Calculated properties

[transition-state theory on r2SCAN+rVV10 (no better than guessing on published processes)] bare ruthenium(0001) versus amorphous SiO2, OH coverage 4.1 nm⁻², initial uptake of MoCl5 after the inhibitor 3-hexyne (100 Pa; a full layer wherever it stays), precursor partial pressure 10 Pa (remark: this method missed its lab check on sticking probabilities; first steps on ideal surfaces, not a film's selectivity; one patch of a glass that a learned potential made; the slab has a lower form; this approach missed its lab check on selectivity; uptake on Ru(0001) is rough; uptake on SiO2 may be too low): log10 of the uptake selectivity for Ru(0001) over SiO2 (ratio of rates) at 250 °C = 0.3